First-principles data

HgIn$_4$Te$_3$ (mercury indium telluride) [P2/c] by r2SCAN+rVV10 -> elastic constant (C11) 62.6 GPa, elastic constant (C12) 28.8 GPa, elastic constant (C13) 36.1 GPa, elastic constant (C22) 54.5 GPa, elastic constant (C23) 33.3 GPa, elastic constant (C33) 47.5 GPa
Zr-Pt-Ga compound ZrPtGa$_5$ [P4/mmm] by DFT (r2SCAN) -> elastic constant (C11) 176 GPa, elastic constant (C12) 68.3 GPa, elastic constant (C13) 87.1 GPa, elastic constant (C33) 191 GPa, elastic constant (C44) 32.8 GPa, elastic constant (C66) 32.4 GPa
MgZn2Ga3 [Cmmm] by DFT (r2SCAN) -> elastic constant (C11) 103 GPa, elastic constant (C12) 45.6 GPa, elastic constant (C13) 45.9 GPa, elastic constant (C22) 108 GPa, elastic constant (C23) 43.5 GPa, elastic constant (C33) 123 GPa
CuPdSe (copper palladium selenide) [C2/m] by DFT (r2SCAN) -> elastic constant (C44) 19.0 GPa, elastic constant (C55) 30.3 GPa, elastic constant (C66) 40.6 GPa, elastic constant (C15) -8.8 GPa, elastic constant (C25) -1.6 GPa, elastic constant (C35) 0.0 GPa
Na3MgMn2O6 [P1] by r2SCAN+U -> elastic constant (C24) 5.0 GPa, elastic constant (C25) 1.2 GPa, elastic constant (C26) 2.7 GPa, elastic constant (C34) 5.7 GPa, elastic constant (C35) -4.3 GPa, elastic constant (C36) 2.1 GPa
Cd$_2$P$_3$I [C2/c] by DFT (r2SCAN) -> elastic constant (C11) 96.1 GPa, elastic constant (C12) 45.2 GPa, elastic constant (C13) 23.8 GPa, elastic constant (C22) 96.5 GPa, elastic constant (C23) 29.2 GPa, elastic constant (C33) 85.2 GPa
Cs$_2$WS$_4$ (cesium tetrathiotungstate) [Pnma] by r2SCAN+rVV10 -> elastic constant (C44) 7.3 GPa, elastic constant (C55) 9.7 GPa, elastic constant (C66) 8.5 GPa
BaCoP2O7 [P-1] by r2SCAN+U -> elastic constant (C45) 5.0 GPa, elastic constant (C46) 2.3 GPa, elastic constant (C56) -3.1 GPa
Mg$_{31}$NiO$_{32}$ (magnesium nickel oxide) [Pm$\bar{3}$m] by r2SCAN+U -> elastic constant (C11) 314 GPa, elastic constant (C12) 95.4 GPa, elastic constant (C44) 154 GPa
C$_{16}$H$_{10}$ [P2$_1$/c] by r2SCAN+rVV10 -> elastic constant (C44) 6.9 GPa, elastic constant (C55) 5.5 GPa, elastic constant (C66) 6.7 GPa, elastic constant (C15) 2.6 GPa, elastic constant (C25) 1.3 GPa, elastic constant (C35) 0.3 GPa
ThPS [P4/nmm] by DFT (r2SCAN) -> elastic constant (C11) 169 GPa, elastic constant (C12) 61.2 GPa, elastic constant (C13) 74.2 GPa, elastic constant (C33) 177 GPa, elastic constant (C44) 53.9 GPa, elastic constant (C66) 46.6 GPa
α-boron trioxide by DFT (r2SCAN) -> elastic constant (C11) 173 GPa, elastic constant (C12) 45.8 GPa, elastic constant (C13) 11.0 GPa, elastic constant (C33) 59.0 GPa, elastic constant (C44) 47.7 GPa, elastic constant (C14) -13.8 GPa